First-principles data

We ran HSE06 on r2SCAN geometries on a Ga atom (bonded to 5 O; 3.80 Å from the defect) at interstitial H (charge -1; as a hydroxyl; nearest metals Ga at 2.6 Å, In at 2.7 Å, Ga at 2.8 Å, Ga at 2.9 Å and Ga at 3.2 Å) in amorphous In-Ga oxide (In:Ga = 1:5) (remark: such values missed their lab check; a learned potential made the glass; metals trap two of the electrons, and in HSE06 such forms are almost never as stable as charge +1; includes a lasting rearrangement of the glass) and found that its ⁷¹Ga QCC (C_Q) is -9.9 MHz.